| crystal | space group | system | theory | result |
|---|---|---|---|---|
| WMo3SeTe7 | P3m1, No. 156 | +3% [11-20] uniaxial strain, lateral dimensions fixed | rev-vdW-DF2 | mean distance to the closest neighbouring atom 2.702 Å; smallest first-neighbour distance of tungsten 2.729 Å; distance from W to its farthest first-shell neighbor 2.748 Å |
| titanium tantalum vanadium silicide (TiTaVSi6) | P2, No. 3 | (001) plane strained biaxially by -3%, remaining dimensions unchanged | r2SCAN | mean distance to the closest neighbouring atom 2.448 Å; smallest first-neighbour distance of tantalum 2.531 Å; distance from Ta to its farthest first-shell neighbor 2.677 Å |